Q: What does PET-OMAD-S (machine-learned potential) give for InGa₃AlP₅ (space group R3m, No. 160)?
A: The elastic constant C44 is 34.32 GPa, the Poisson's ratio (Hill) is 0.276, the empirically predicted hardness H_V is 6.012 GPa, the isotropic aggregate V_P is 5.696 km/s, the shear sound speed (polycrystalline) is 3.171 km/s and the θ_D from elastic constants is 379.8 K.

Task: estimate the PET-OMat-S (machine-learned potential) result for SnNi₃Ge₂ (space group P6/mmm, No. 191).
Answer: elastic constant C44 62.18 GPa, Poisson's ratio (Hill) 0.275, isotropic aggregate V_P 5.234 km/s, shear sound speed (polycrystalline) 2.918 km/s and θ_D from elastic constants 390.7 K